In2(TeO3)3 [Pnma] was studied in HSE, where its calculated band-gap energy equals 4.34 eV.
LaIr$_6$Ge$_4$ [P$\bar{6}$m2, no. 187] was studied in r²SCAN, where its interband contribution to ε$_2$ at 3 eV equals 18 and its interband contribution to ε$_2$ at 5 eV equals 10.
Within HSE, TlAc3O3 [C2/m] is found to have a calculated band-gap energy of 0.00 eV.
Within r²SCAN, LaIrP [P2$_1$3, no. 198] is found to have an interband contribution to ε$_2$ at 3 eV of 13 and an interband contribution to ε$_2$ at 5 eV of 9.1.
ZrRhIrGa [I-4m2] was studied in r²SCAN, where its unscreened free-electron (Drude) plasma energy equals 5.12 eV, its minimum principal-axis bare plasma energy ħω_p,min equals 2.06 eV, its first (lowest) plasmon energy equals 15.47 eV, its solar energy absorption of an opaque layer equals 44 %, its daylight transmittance of a 10 nm film equals 19 % and its spectral extent of optical hyperbolicity equals 1.26 eV.
Ir$_2$InB [Imm2, no. 44] was studied in r²SCAN, where its unscreened free-electron (Drude) plasma energy equals 4.68 eV, its minimum principal-axis bare plasma energy ħω_p,min equals 3.60 eV, its first (lowest) plasmon energy equals 21.28 eV, its solar energy absorption of an opaque layer equals 46 %, its daylight transmittance of a 10 nm film equals 23 % and its spectral extent of optical hyperbolicity equals 0.05 eV.
C$_{10}$H$_{12}$O$_4$S [P2$_1$, no. 4] was studied in r2SCAN+rVV10, where its conduction-band effective mass along b equals 2.0 m0 and its electron effective mass at 2° from the a axis equals 17 m0.
Within r²SCAN, Co2MnIn [P4/mmm] is found to have a free-carrier plasma frequency of 3.11 eV, an RMS Fermi velocity of 3.06 ×10⁵ m/s, a ρλ of 16.8 ×10⁻¹⁶ Ω m², a lowest plasma frequency ω$_p$ of 1.44 eV, a largest principal value of ω$_p$ of 3.67 eV and a ρλ product along the best axis of 12.1 ×10⁻¹⁶ Ω m².